First-principles data

Formula; Space group; Case; Method; Remark; Result
W7Mo; P-4m2; +2% uniaxial strain along [110], other dimensions held; r2SCAN meta-GGA; doubtful; DOS within ~0.2 eV of EF 0.339 states/eV per atom
InGaNAs; Pm; -; r2SCAN+rVV10; -; DOS within ~0.2 eV of EF 0.087 states/eV per atom
PtNiGeSi; Pm; -; PW91; -; DOS within ~0.2 eV of EF 0.270 states/eV per atom
CeNi2As2; I4/mmm; -; WC; doubtful; "DOS within ~0.2 eV of EF 1.173 states/eV per atom; spin polarization near the Fermi level 36.85 %; maximum local spin moment 0.319 Bohr magnetons"
Ba3Ca2Bi3; P-4m2; -; r2SCAN meta-GGA; -; DOS within ~0.2 eV of EF 0.588 states/eV per atom
V2O5; I4/mmm; at 5 gigapascals; r2SCAN+rVV10; -; DOS within ~0.2 eV of EF 0.243 states/eV per atom
GaSb; I-4m2; -0.75% [110] uniaxial strain; LAK; -; "DOS within ~0.2 eV of EF 0.391 states/eV per atom; mean carrier speed at the Fermi energy 11.94 10⁵ m/s; energy relative to the unstrained structure 0.335 meV per atom; uniaxial stress σ (positive in tension) -0.607 GPa"
Ba3Al2Si2; Immm; under biaxial strain of +2% in the (010) plane; DFT (PBEsol); -; "DOS within ~0.2 eV of EF 0.505 states/eV per atom; energy relative to the unstrained structure 5.595 meV per atom; ⟨σ∥⟩ (tension positive) 1.540 GPa"
sederholmite (NiSe); -; -; AM05; -; DOS within ~0.2 eV of EF 0.634 states/eV per atom
Al2B2N3P; P3m1; -; DFT-LDA; -; DOS within ~0.2 eV of EF 0.213 states/eV per atom
Ni3Cu3Sn2; Pm; -; revPBE; -; DOS within ~0.2 eV of EF 0.518 states/eV per atom
LaScTiBiO6; Pm; -; rSCAN; doubtful; DOS within ~0.2 eV of EF 0.037 states/eV per atom
Heusler TmAu2In; Fm-3m; -; r2SCAN+rVV10; -; "DOS within ~0.2 eV of EF 2.291 states/eV per atom; mean carrier speed at the Fermi energy 1.994 10⁵ m/s; spin polarization near the Fermi level -81.31 %; maximum local spin moment 1.586 Bohr magnetons"
La2NiSiSe6; P4/mmm; using the La2NiSiS6 cell parameters; r2SCAN meta-GGA; -; DOS within ~0.2 eV of EF 0.340 states/eV per atom
Sn4Ge3Si3; Imm2; +0.75% [001] uniaxial strain; DFT (PBE); doubtful; DOS within ~0.2 eV of EF 0.082 states/eV per atom
CoNi3Si4; Pm; under biaxial strain of -1.5% in the (010) plane; optB88-vdW; -; DOS within ~0.2 eV of EF 0.264 states/eV per atom
Ti3HfCN3; Amm2; under biaxial strain of +0.75% in the (100) plane; r2SCAN meta-GGA; -; DOS within ~0.2 eV of EF 0.369 states/eV per atom
BaSrO2; R-3m; -; AM05; -; "DOS within ~0.2 eV of EF 0.703 states/eV per atom; mean carrier speed at the Fermi energy 1.784 10⁵ m/s"
CoVO4; Cmmm; -; DFT-LDA; -; DOS within ~0.2 eV of EF 0.494 states/eV per atom
Fe2CoNiB2; Fmm2; -; DFT-LDA; -; "DOS within ~0.2 eV of EF 1.108 states/eV per atom; spin polarization near the Fermi level -31.05 %; maximum local spin moment 1.274 Bohr magnetons"
CoTe2; -; sheet; DFT (PBE); -; DOS within ~0.2 eV of EF 0.659 states/eV per atom
Ga4AsSb3; R3m; using the In4AsSb3 cell parameters; LAK; doubtful; DOS within ~0.2 eV of EF 0.033 states/eV per atom
ThSb2; P4/nmm; -; DFT-LDA; -; DOS within ~0.2 eV of EF 0.425 states/eV per atom
Heusler LiPd2Ge; -; -; DFT-LDA; -; "DOS within ~0.2 eV of EF 0.432 states/eV per atom; mean carrier speed at the Fermi energy 7.298 10⁵ m/s"